DFT-r2SCAN gives stannite CuZn2GaSe4 in I-42m a calculated band-gap energy of 1.02 eV.
DFT-r2SCAN predicts that the (2 1 0) surface plane of Sc₃AlB in Pm3̄m has a surface energy per unit area of 1.53 J/m².